r2SCAN+rVV10 with HSE06 band edges run on I-42d CuPN2(100) on P63/mmc WSe2(0001) finished: valence offset (film less substrate) = -1.03 eV, conduction offset (film less substrate) = 0.843 eV
r2SCAN+rVV10 run on ScS(100)/cubic ZnS(110) stack (remark: this method failed a lab check: work of separation) finished: work of separation = 0.748 J/m²
r2SCAN+rVV10 with HSE06 band edges run on Au(111) coating on Ca-terminated CaSnO₃(010) finished: electron barrier = 1.78 eV
r2SCAN+rVV10 run on SrO(100)/TiPtGe(100) stack finished: work of separation = 1.28 J/m², shortest distance across = 1.90 Å, interface dipole = -3.35 eV
r2SCAN+rVV10 run on NbAs(101)/ScNiSb(110) stack finished: shortest distance across = 2.28 Å, interface dipole = 0.473 eV
dielectric-dependent PBE0 run on amorphous B0.9Hf0.1O1.55 on GaN (remark: a learned potential made the glass) finished: theoretical insulator gap = 9.47 eV
r2SCAN+rVV10 run on Pt(111) on Ta2O5(111) (B-type pentoxide structure) (remark: this method failed a lab check: a work of adhesion's change between two substrates) finished: work of separation = 1.02 J/m², work of adhesion (at most twice the metal's surface energy) = 1.02 J/m², contact angle = 121 degrees
r2SCAN+rVV10 run on GdSb(100)/HgCdTe₂(001) [zincblende (100)] stack (remark: this method failed a lab check: work of separation) finished: work of separation = 0.854 J/m²
r2SCAN+rVV10 run on Al₂Ge₂O₇(110)/CuGaS₂(103) stack, fit 2 finished: work of separation = 1.05 J/m², shortest distance across = 1.87 Å, interface dipole = -0.110 eV
r2SCAN meta-GGA run on Sr₂MgTeO₆ (C2/m) finished: volume = 12 Å³/atom
r2SCAN+rVV10 run on ZnAl₂S₄(100)/rhombohedral Al₂O₃(011̄2) stack finished: work of separation = 1.15 J/m², shortest distance across = 1.82 Å, interface dipole = 1.79 eV
r2SCAN+rVV10 run on CaTe(100)/SnO₂(100) stack finished: work of separation = 0.621 J/m², shortest distance across = 2.33 Å, interface dipole = -1.10 eV